orthorhombic Ag3SnSr2 [#26] was studied in DFT (r2SCAN), where its E_form equals -0.40 eV per atom.
Within DFT (r2SCAN), Rh8Ir [I4/mmm] is found to have a modulus of rigidity (G) of 173 GPa, a Young's modulus of 433 GPa, a transverse contraction ratio of 0.25, a crystal density of 13.6 g/cm³, a bulk modulus under hydrostatic loading of 294 GPa and an A^U of 0.25.
Within DFT (r2SCAN), trigonal As2C2HfNb3 [#156] is found to have an electric field gradient (EFG) V_zz at hafnium nuclei of 4.50 ×10²¹ V/m², an asymmetry parameter η of the Hf EFG tensor of 0.00, a magnitude of e²qQ/h at the Hf site of 367 MHz and a highest nuclear quadrupole resonance frequency of hafnium of 78.6 MHz.
monoclinic IrRh [#12] was studied in DFT (r2SCAN), where its color coordinate L* equals 91, its CIELAB a* equals -1, its CIE 1976 b* coordinate equals 1 and its C* equals 2.
Within r²SCAN+rVV10 shifted to the HSE06 gap, triclinic C10H14DyN3O10 [#2] is found to have a refractive index at 589 nm in a direction 30° from the b axis of 1.61, a principal refractive index at 589 nm (34° from a) of 1.72 and a n at 589 nm along the indicatrix axis 6° from the crystallographic c axis of 1.77.
Within DFT (r2SCAN), tetragonal Co4ScTi3 [#123] is found to have an average volume of scandium atoms by Bader partitioning of 9.9 Å^3, an average volume of titanium atoms by Bader partitioning of 10.2 Å^3 and an average volume of cobalt atoms by Bader partitioning of 17.6 Å^3.
Within DFT (r2SCAN), Ca2Cu3Si5 [Ibam] is found to have a color coordinate L* of 77, a CIELAB a* of 0.00, a CIE 1976 b* coordinate of -1 and a C* of 1.
Zr3As [P42/n] was studied in DFT (r2SCAN), where its (ρλ)_max (worst transport axis) equals 44.8 ×10⁻¹⁶ Ω m².
Within DFT (r2SCAN), hexagonal Ga3Mn2Ti3 [#189] is found to have a Ti 3d electron count per atom (filled states) of 3.0, an E_F-referenced center of mass of the occupied Ti 3d partial DOS of -1.72 eV, a Mn 3d electron count per atom (filled states) of 5.7, an E_F-referenced center of mass of the occupied Mn 3d partial DOS of -2.56 eV, a Ga 4s electron count per atom (filled states) of 1.2 and an E_F-referenced center of mass of the occupied Ga 4s partial DOS of -6.84 eV.
Ba6RhP2Br3 [C2/m] was studied in r²SCAN+rVV10 shifted to the HSE06 gap, where its calculated offset of the absorption onset above the band gap equals 0.06 eV, its direct absorption onset at α = 10 μm⁻¹ equals 2.30 eV, its direct optical absorption coefficient α at λ = 589 nm equals 3.4 per μm and its maximum theoretical PV efficiency for a 0.5-micrometer-thick absorber (direct absorption only) equals 21.1 %.
Within DFT (r2SCAN), orthorhombic AcBaBiO4 [#74] is found to have an E_form of -2.50 eV per atom.
ThCd2 [P6/mmm] was studied in DFT (r2SCAN), where its color coordinate L* equals 88, its CIELAB a* equals -5, its CIE 1976 b* coordinate equals 8 and its C* equals 10.
tetragonal CaRuSc2 [#123] was studied in DFT (r2SCAN), where its modulus of rigidity (G) equals 30.2 GPa, its Young's modulus equals 77.2 GPa, its transverse contraction ratio equals 0.28, its crystal density equals 3.98 g/cm³, its bulk modulus under hydrostatic loading equals 55.7 GPa and its A^U equals 1.3.
trigonal BaF9Rb3Zn2 [#164] was studied in DFT (r2SCAN), where its E_form equals -3.05 eV per atom.
orthorhombic Ag2Mg9Y3 [#71] was studied in DFT (r2SCAN), where its bulk modulus B equals 48 GPa.
Within DFT (r2SCAN), tetragonal Ga2Ru2Y [#139] is found to have an average net Bader charge per Y atom of 1.76 e, an average net Bader charge per Ru atom of -0.87 e and an average net Bader charge per Ga atom of -0.01 e.